DFT results

formula, system, theory, remark, "ETS(covered) − ETS(clean), both relative to the gas phase [eV]"
the reaction H2O* → OH* + H* on Mo(110) precovered with 1.7 PhEt per nm², "1.75 nm² cell, PhEt: ethylbenzene", r2SCAN+rVV10//rev-vdW-DF2, the same calculation in rev-vdW-DF2 missed its lab check on clean surfaces' barriers; the search may have missed a lower arrangement of the layer; the clean surface's cell may differ in width, 0.26
the reaction Ru(acac)2(CO)2* → Ru(CH3C(O)CHC(CH2)O)(acac)(CO)2* + H* on Ru(0001) precovered with 3.8 NH per nm², "1.59 nm² cell, acac: acetylacetonate", RPBE//rev-vdW-DF2, -, 0.82
the reaction N2O* → NO* + N* on Ir(111) precovered with 9.7 O per nm², 1.03 nm² cell, rev-vdW-DF2, "this method missed its lab check on clean surfaces' barriers; the layer rearranges into a higher form than its reference, and a lower one may exist; the search may have missed a lower arrangement of the layer; it binds differently on the clean surface", 1.40
reaction Rh(acac)(cod)* → Rh(cod)* + acac* on Rh(111) precovered with 11.4 Al per nm², "1.57 nm² cell, acac: acetylacetonate, cod: 1,5-cyclooctadiene", r2SCAN+rVV10//rev-vdW-DF2, the same calculation in rev-vdW-DF2 missed its lab check on clean surfaces' barriers; the layer has a lower arrangement that the search missed; the search may have missed a lower arrangement of the layer; the slab's lower magnetic state isn't used; it binds differently on the clean surface; the clean surface's value is doubtful, -1.51